Calculated properties

silicon, point defect Feᵢ, charge 0, spin 1, about Td symmetry, nucleus: Fe with 10 Si at 2.39 to 2.74 Å, part of the defect and with the most spin | DFT-HSE06 | local spin population from Voronoi analysis 2.316 electrons | PAW-sphere s spin population of the atom 0.011 electrons | p-projected spin magnetization within the atom's PAW sphere 0.009 electrons | d-orbital spin population in the atom's PAW sphere 2.303 electrons
the transition state in the aqueous cleavage of the In-N bond of InCl2(H2O)-NH2 (a cluster model of InN) by water, 3 further explicit waters, in pure water, hydrolysis; at this point: In-N breaks | ωB97M-V/SMD//B3LYP-D4 | Wiberg bond index of the In–N bond to the leaving group 0.10 | intrinsic atomic orbital (IAO) charge on the In center 1.33 e | IAO partial charge of the leaving nitrogen atom -0.84 e